DFT results

compound, symmetry, functional, electron effective mass parallel to the layers [m_e], electron density-of-states effective mass [m_e], electron effective density of states (Nc) at 300 K [cm⁻³], energy of the next conduction band above the lowest one [eV], valence-band hole effective mass [m_e], "in-plane hole effective mass m*h,∥ [m_e]"
InAlSeS2, Cmc21, r2SCAN+rVV10, 0.32, 0.30, 4.2e+18, 0.85, 1.1, 1.6